(1 1 0)-oriented cubic LaH2 surface, 9.9 Å film | DFT-PBEsol | surface energy: 0.95 J/m²
wurtzite InAs (P63mc), (10-10) surface, 11.2 Å film | DFT-PBEsol | surface energy: 0.47 J/m²; vs experimental value: InAs (F-43m): surface energy 0.43 J/m² (single crystal, (110) face, indentation)
(1 0 0)-oriented SiO2 surface (Pna2_1), 12.7 Å film | non-SCC DFTB (tight binding) | surface energy: 1.09 J/m²; vs experimental value: SiO2 (amorphous): mean surface energy 0.27 J/m² (surface enthalpy)
Fe6PtNi (P-6m2) | DFT-r2SCAN | formation enthalpy: -0.02 eV per atom
Pt (Fm-3m) | DFT-PBEsol | lattice parameter a: 3.912 Å | mass per unit volume: 21.64 g/cc | mean nearest-neighbour distance: 2.767 Å | average distance d_avg from Pt to the 12 nearest atoms: 2.767 Å; vs experimental value: a = 3.92 Å (cubic), density 21.5 g/cm³ (native platinum)
(0 0 1)-oriented BC8 C surface, 6.7 Å film, hydrogen-capped | DFT-PBEsol | ionization potential: 3.57 eV
Se (P3_121), neutral interstitial F atom, 27-atom cell, from the pure elements | r2SCAN+rVV10 (remark: doubtful: it includes the strain energy of another functional's geometry) | formation energy: -0.54 eV
LaGa2, (10-11) film, about 9 Å thick, with Pd for the outermost Ga | DFT-PBEsol | near-Fermi-level density of states (DOS, window half-width ≈ 0.2 eV): 0.874 states/eV per atom
TlGaSSe, sheet | DFT-PBE | lattice parameter a: 3.892 Å | thickness d from the bottommost to the topmost atom: 5.100 Å
H4FeO2Cl2 (C2/m), neutral O-site vacancy, 36-atom cell, from the pure elements | DFT-r2SCAN (remark: doubtful: it includes the strain energy of another functional's geometry) | formation energy: 2.50 eV
CrGe2S3 (Immm) | DFT-r2SCAN | near-Fermi-level density of states (DOS, window half-width ≈ 0.4 eV): 0.252 states/eV per atom | DOS spin polarization near EF: 98.53 % | highest spin magnetic moment among all atomic sites: 3.777 μB
Au-In-Ga compound Au2InGa2 (P6_3/mmc), (0001) facet, 12.8 Å film | DFT-PBEsol | near-Fermi-level density of states (DOS, window half-width ≈ 0.2 eV): 0.353 states/eV per atom
tantalum silicide TaSi2, (001) film, about 8 Å thick, with Al for the outermost Si | DFT-PBEsol | DOS at EF: 0.272 states/eV per atom
CdTeMoO6 (P-42_1m), sheet, 2 layers | HSE06@PBE | calculated min. direct gap: 4.661 eV; vs experimental value: bulk CdTeMoO6 (tetragonal, P-421m): band gap 3.59 eV
magnesium lead sulfide MgPbS2 (Pmmn), (0 1 0) facet, 17.1 Å film | DFT-PBEsol | ionization potential: 4.52 eV
Al-Co compound Al3Co (Pm-3m) | DFT-PBEsol | formation enthalpy: -0.20 eV per atom; vs experimental value: Al3Co (phase not stated): formation enthalpy -36.4 kcal/mol (298 K)